α-cristobalite SiO2(101) with 4.9 single silanols per nm², band of the Si-O stretch of OH bonded to Si (mixed with the bend of OH bonded to Si; motion of the slab's own bonds; the lower in wavenumber of 2 such; one mode per cell) at the reacting site before the step Zr-O-H* + HfCl4 → Zr-O-HfCl3* + HCl (earlier: ZrCl4 binds at O-H and loses Cl as HCl, then H2O replaces the grafted group's Cl with OH, releasing HCl (three times)), 1.6 nm² cell | DFT (PBEsol) (remark: such values missed their lab check in r2SCAN+rVV10) | harmonic wavenumber: 881 cm^-1
clean (2 × 1) Si(001) surface, band of the symmetric Si-H stretch of SiH2 bonded to Cl and Ge (one mode per cell) at the reacting site after the step SiH3Cl(g) → SiH2Cl* + H* (at neighbouring atoms of two dimers in one row (bare Si and bare Ge)), lateral cell size 2.4 nm² | r2SCAN+rVV10 (remark: the product may have lower forms) | harmonic wavenumber: 2212 cm^-1 | anharmonic frequency (Morse estimate): 2132 cm^-1 | harmonic frequency with H replaced by D: 1582 cm^-1
(0001) face of beta-Si3N4 carrying 6.0 NH2 sites and 6.0 NH sites per nm², band of the scissor of NH2 bonded to Si (3 modes per cell) at the reacting site before the step N-H* + RuCp2 → N-Ru(C5H5)* + CpH, lateral cell size 1.5 nm² | DFT (PBEsol) (remark: such values missed their lab check in r2SCAN+rVV10) | harmonic freq. (intensity-weighted avg.): 1442 cm^-1
a-InGaZnO4 (6.9 OH/nm²), band of the Si-Cl stretch of Cl bonded to Si (mixed with the Si-Si stretch of Si bonded to three Cl and Si; the higher in wavenumber of 2 such; one mode per cell) at the reacting site after the step O-Si(SiCl3)Cl2* + H2O → O-Si(SiCl3)Cl(OH)* + HCl (earlier: Si2Cl6 binds at O-H and loses Cl as HCl; SiCl3 = trichlorosilyl), lateral cell size 1.2 nm² | DFT (PBEsol) (remark: such values missed their lab check in r2SCAN+rVV10; one small patch, and a learned potential made the glass; another conformer than in r2SCAN+rVV10; the product may have lower forms) | harmonic wavenumber: 590 cm^-1